Calculated properties

DFT-PBEsol predicts that CoMn (R-3m) has a lowest zone-center optical phonon frequency (negative if imaginary) of 127.7 cm⁻¹. PET-OMAD-S (machine-learned potential) gives RbLiGa2S4 (I-4) (+3% (100) biaxial strain) a lowest zone-center optical phonon frequency (negative if imaginary) of 20.98 cm⁻¹. DFT-PBEsol predicts that monoclinic Cu2GeS3 (under uniaxial strain of +1.6% in the [001] direction) has a lowest zone-center optical phonon frequency (negative if imaginary) of 68.31 cm⁻¹. HSE06+D3(BJ) gives ZrS3 (P2_1/m) (+3% [010] uniaxial strain, lateral dimensions fixed) a lowest zone-center optical phonon frequency (negative if imaginary) of 83.21 cm⁻¹. DFT-r2SCAN gives CrAg8 (I4/mmm) a lowest zone-center optical phonon frequency (negative if imaginary) of 89.97 cm⁻¹. GFN1-xTB (tight binding) predicts that GeSn9 (R3m) has a lowest zone-center optical phonon frequency (negative if imaginary) of 23.22 cm⁻¹. DFT-HSE06 gives In4AsP3 (Pm-3m) (+1% uniaxial strain along [110]) a lowest zone-center optical phonon frequency (negative if imaginary) of 44.23 cm⁻¹. DFT-PBEsol predicts that SiGeN2O (P1) (+1.5% (001) biaxial strain) has a lowest zone-center optical phonon frequency (negative if imaginary) of 141.4 cm⁻¹. PET-MAD-S 1.6 (machine-learned potential) gives HfZrVN3 (P-6m2) a lowest zone-center optical phonon frequency (negative if imaginary) of 78.89 cm⁻¹. DFT (LDA) predicts that Zn5STe4 (I-4) has a lowest zone-center optical phonon frequency (negative if imaginary) of 67.32 cm⁻¹. DFT-r2SCAN gives Sr2MnO3 (Immm) (under uniaxial strain of -1% in the [010] direction) a lowest zone-center optical phonon frequency (negative if imaginary) of 125.9 cm⁻¹. DFT (LDA) predicts that WNi3In2 (P4/mmm) has a lowest zone-center optical phonon frequency (negative if imaginary) of 81.89 cm⁻¹. AM05 predicts that CsInS2 (R-3m) has a lowest zone-center optical phonon frequency (negative if imaginary) of 58.04 cm⁻¹. DFT-r2SCAN gives NbCo2Zn (Fm-3m) (-1.2% (001) biaxial strain) a lowest zone-center optical phonon frequency (negative if imaginary) of 204.8 cm⁻¹. PET-OMat-S+D3(BJ) (machine-learned potential) predicts that tetradymite-type Bi2Se2Te (+0.75% (0001) biaxial strain) has a lowest zone-center optical phonon frequency (negative if imaginary) of 40.70 cm⁻¹. PET-OMAD-S (machine-learned potential) predicts that Be3Cd2Zn2Se7 (R3m) has a lowest zone-center optical phonon frequency (negative if imaginary) of 26.41 cm⁻¹, a κ_l,avg (300 K) of 7.304 W/mK, a basal-plane (⊥ c) lattice thermal conductivity at room temperature of 8.467 W/mK, a c-axis lattice thermal conductivity at room temperature of 4.978 W/mK and a lattice thermal conductivity (κ_xx + κ_yy + κ_zz)/3 at room temperature with one isotope per element of 7.717 W/mK.